First-principles data

With rev-vdW-DF2//r2SCAN+rVV10, we obtain for the reaction [C4H12NSi]* + Ru(acac)2(CO)2 → [C4H12NSi]Ru(acac)2(CO)* + CO (Ru(acac)2(CO)2 = bis(acetylacetonato)dicarbonylruthenium) at a full inhibitor layer of bis(dimethylamino)dimethylsilane (bound by SiMe2(NMe2)2 + H* → SiC4H12N* + C2H7N; 0.7 per nm²) on methylated a-SiO₂ (SiOCH model) with 2.8 Si-CH₃ and 1.4 OH per nm² (surface cell area 1.45 nm²) (remark: not checked against measurements; one patch of a glass that a learned potential made; the slab may have a lower form) a transition-state energy (relative to the separated reactants) of 1.53 eV, an activation barrier (from the adsorbed state) of 2.25 eV, a reaction energy (from the separated reactants to the adsorbed products) of 0.41 eV and a reaction energy (from the separated reactants to the separated products) of 0.54 eV.